Zr5Ru3 (P4/mmm, no. 123) (with the lattice vectors of Ti5Ru3) was studied in MACE-MPA-0 (machine-learned potential), where its lowest optical phonon frequency at Γ (imaginary shown as negative) equals 74.62 cm^-1. Within rVV10, Hf2NbTe2 (I4/mmm, no. 139) is found to have a lowest optical phonon frequency at Γ (imaginary shown as negative) of 50.69 cm^-1.